compound & space group & case & method & adsorption energy of whole H2O in the try's functional [eV] \\
\hline
inverse spinel magnesium gallate & Imma & (001) surface plane & DFT-r2SCAN & -1.52 \\
Cs3P2 & C2/c & (11-1) surface plane & r²SCAN+rVV10 & -0.95 \\
double perovskite strontium nickel tungstate & I4/m & (101) surface plane & DFT-r2SCAN & -0.84 \\
calcium scandate & Pnma & (001) surface plane & DFT-r2SCAN & -0.79 \\